Task: estimate the r²SCAN result for N at an interstitial site of the Σ5 (310)[001] symmetrical tilt boundary in CsCl-structured IrAl (solute coverage of one atom per 0.85 nm²) (remark: not checked against measurements).
Answer: minimum segregation energy over all sites, referenced to an interstitial site in bulk IrAl (negative = attractive) -2.97 eV